Computed values

Q: What does r2SCAN-D4//PBE0-D3(BJ) give for the gas-phase reaction B(OiPr)3 + NH3 → B(NH2)(OiPr)2 + iPrOH (remark: not checked against measurements)?
A: The enthalpy of reaction at 298 K is 40.9 kJ/mol.